1. B1 MgO, Sc–Ga complex (ScMg–GaMg), charge +1, spin 1/2, about C2v symmetry, nucleus: O with 1 Ga at 2.02 Å and 5 Mg at 2.11 to 2.15 Å, 2.02 Å from the atom with the most spin, mean of 2 alike: DD-PBE0 on HSE06 geometries (remark: this charge is never the stable one) a_iso(¹⁷O) -86.7 MHz, anisotropic part b of the ¹⁷O hyperfine interaction (A∥ = a_iso + 2b) -8.79 MHz, ¹⁷O quadrupole coupling constant -1.92 MHz, local spin population from Voronoi analysis 0.056 electrons
2. monoclinic Ga₂O₃, Zn–Ca complex (ZnGa–CaGa), charge -1, spin 1/2, on the Ga site with 4 O at a mean 1.84 Å and the Ga site with 6 O at a mean 2.00 Å, about C1 symmetry, nucleus: O with 3 Ga at 1.87 to 2.00 Å, 2.5 Å from the atom with the most spin: PBEsol on HSE06 geometries a_iso(¹⁷O) -24.2 MHz, anisotropic part b of the ¹⁷O hyperfine interaction (A∥ = a_iso + 2b) -27.5 MHz, ¹⁷O quadrupole coupling constant 2.81 MHz, local spin population from Voronoi analysis 0.172 electrons
3. monoclinic HfO₂ (#14), Zr–W complex (ZrHf–WHf), charge +1, spin 1/2, about C1 symmetry, nucleus: O with 1 W at 2.09 Å and 3 Hf at 2.19 to 2.31 Å, 2.09 Å from the atom with the most spin: r2SCAN on HSE06 geometries (remark: in a test radical the isotropic part was over 25% off the all-electron value) a_iso(¹⁷O) -4.33 MHz, anisotropic part b of the ¹⁷O hyperfine interaction (A∥ = a_iso + 2b) -5.75 MHz
4. HfZrO₄ (#7), W–Al complex (WHf–AlHf), polar orthorhombic phase, Hf and Zr in alternate (001) planes, charge -2, spin 3/2, about C1 symmetry, nucleus: O with 2 Zr at 2.01 to 2.14 Å and 1 W at 2.07 Å, 2.07 Å from the atom with the most spin: HSE06 a_iso(¹⁷O) -2.66 MHz, anisotropic part b of the ¹⁷O hyperfine interaction (A∥ = a_iso + 2b) 1.94 MHz, local spin population from Voronoi analysis 0.105 electrons, site-projected net spin of s character (PAW sphere) 0.001 electrons, local p-channel spin population (PAW-sphere projection) 0.019 electrons
5. monoclinic ZrO2 (P21/c), Cl on O's site next to La on Zr's site, charge -1, spin 1/2, on the O site with 3 Zr at a mean 2.09 Å, about C1 symmetry, nucleus: O with 4 Zr at 2.13 to 2.23 Å, 2.13 Å from the atom with the most spin: HSE06 a_iso(¹⁷O) 0.26 MHz, anisotropic part b of the ¹⁷O hyperfine interaction (A∥ = a_iso + 2b) -3.15 MHz, ¹⁷O quadrupole coupling constant -1.06 MHz, EFG asymmetry parameter η 0.77, local spin population from Voronoi analysis 0.041 electrons, local p-channel spin population (PAW-sphere projection) 0.004 electrons
6. α-Al2O3 (R-3c), C on O's site next to Zr on Al's site, charge 0, spin 1/2, about C1 symmetry, nucleus: O with 4 Al at 1.86 to 1.97 Å, 2.63 Å from the atom with the most spin: DD-PBE0 on HSE06 geometries a_iso(¹⁷O) -23.9 MHz, anisotropic part b of the ¹⁷O hyperfine interaction (A∥ = a_iso + 2b) -5.17 MHz, ¹⁷O quadrupole coupling constant 2.17 MHz, local spin population from Voronoi analysis 0.034 electrons
7. HfSiO4 (I41/amd), F on O's site next to P on Si's site, charge -1, spin 1/2, about C1 symmetry, nucleus: O with 1 P at 1.70 Å and 2 Hf at 2.11 to 2.16 Å, 1.7 Å from the atom with the most spin: DD-PBE0 on HSE06 geometries (remark: this charge is never the stable one) a_iso(¹⁷O) -75.6 MHz, anisotropic part b of the ¹⁷O hyperfine interaction (A∥ = a_iso + 2b) -19.1 MHz, ¹⁷O quadrupole coupling constant -3.12 MHz, local spin population from Voronoi analysis 0.123 electrons
8. hexagonal La₂O₃ (#164), O–Ge complex (Oᵢ–Ge_La), charge 0, spin 1/2, about C1 symmetry, nucleus: O with 1 Ge at 1.76 Å and 3 La at 2.55 to 3.11 Å, part of the defect, 2.19 Å from the atom with the most spin: HSE06 (remark: this charge is never the stable one) a_iso(¹⁷O) -68.9 MHz, anisotropic part b of the ¹⁷O hyperfine interaction (A∥ = a_iso + 2b) -64.9 MHz, ¹⁷O quadrupole coupling constant 6.20 MHz, EFG asymmetry parameter η 0.57, local spin population from Voronoi analysis 0.395 electrons, site-projected net spin of s character (PAW sphere) 0.011 electrons